{"compound": "bare Cu(111)", "system": "reaction Ru(tmm)(CO)3 → Ru(tmm)(CO)2* + CO* (Ru(tmm)(CO)3 = tricarbonyl(trimethylenemethane)ruthenium) at a full inhibitor layer of imidazole (bound by imidazole → C3H3N2* + ½ H2; 6.1 per nm²), less one molecule per cell,, 1.48 nm² cell", "method": "r2SCAN+rVV10", "remark": "an unconfirmed saddle", "Bader partial charge on the reacting Cu atom in the transition-state structure [e]": 0.45, "Bader partial charge on the reacting Ru atom in the transition-state structure [e]": 0.77, "Bader partial charge on the reacting C atom in the transition-state structure [e]": 0.84}